Calculated properties

compound	case	theory	remark	maximum total EI cross section [Å²]	electron impact energy at maximum σ_ion [eV]
gaseous SiF2(OSiH3)	name: difluoro(siloxo)silicon	binary-encounter-Bethe (BEB) theory on Hartree-Fock orbitals with an ωB97M-V threshold	not checked against measurements	8.96	90